First-principles data

With r2SCAN, we obtain for Hf2N2S in Immm, orthorhombic (absolute temperature 300 K) a median mean free path of heat-carrying phonons of 80 nm, a κ-weighted median phonon speed of 2.9 km s⁻¹ and a κ-weighted median phonon relaxation time of 26 ps.
Calculations on B20 CoSi in P213 (at 300 K) with r2SCAN yield a median mean free path of heat-carrying phonons of 27 nm, a κ-weighted median phonon speed of 4.0 km s⁻¹ and a κ-weighted median phonon relaxation time of 6.9 ps.